DFT results

TM gives a neutral missing Al atom in Al2Ir3Mn in #123 (24-atom cell, chemical potentials of the pure elements) (remark: doubtful: it includes the strain energy of another functional's geometry) a formation enthalpy of 3.80 eV.

BEEF-vdW gives Na2SrS2 in #164 an atomic volume of 25.3 Å³ per atom.

r²SCAN gives SnIr6Ge2B6 in #69 a mean Sn–neighbor distance (8 nearest neighbors) of 2.764 Å.

HSE06 gives a (010)-oriented MoTa2Ti surface in #71 (d_slab = 6.9 Å) a workfunction of 4.85 eV.